Calculated properties

HISS+SOC run on GaAl3P3As (R3m), on the lattice of GaAl3P3Sb finished: calculated E_g^dir = 2.321 eV, hole effective mass m_h* harmonically averaged over directions = 0.298 m₀
HSE06+D3 run on ZrPt2Se6 (C2/m), -1.2% biaxial strain in the (001) plane finished: calculated E_g^dir = 1.197 eV, hole effective mass m_h* harmonically averaged over directions = 0.461 m₀
DD-RSH-CAM run on Pb2AlNbO6 (Fm-3m), [110] axis strained uniaxially by +1.2% finished: calculated E_g^dir = 4.664 eV
WC run on CoPO (P213) finished: calculated E_g^dir = 1.559 eV